{"compound": "Ru(tmm)(CO)3 adsorbed on Ru(10-15) precovered with 8.9 O per nm²", "system": "1.69 nm² cell, tmm: trimethylenemethane", "method": "rev-vdW-DF2", "remark": "the layer rearranges into a higher form than its reference, and a lower one may exist; an adsorbed state may be short-lived; the layer has a lower arrangement that the search missed; the search may have missed a lower arrangement of the layer", "nearest-neighbour distance from adsorbate Ru to surface Ru [Å]": 2.73, "shortest C-Ru distance (adsorbate C, surface Ru) [Å]": 2.05, "shortest O-Ru distance (adsorbate O, surface Ru) [Å]": 2.18, "longest ruthenium-carbon bond length in the adsorbate [Å]": 2.21, "maximum C–C bond distance in the adsorbate [Å]": 1.47, "longest carbon-oxygen bond length in the adsorbate [Å]": 1.24}
{"compound": "Ru(OH) adsorbed on RuAl(110) exposing both Al and Ru atoms", "method": "rev-vdW-DF2", "nearest-neighbour distance from adsorbate Ru to surface Ru [Å]": 2.34, "shortest Ru-Al distance (adsorbate Ru, surface Al) [Å]": 2.62, "d(Ru–O) in the adsorbate [Å]": 1.89, "d(O–H) in the adsorbate [Å]": 0.97}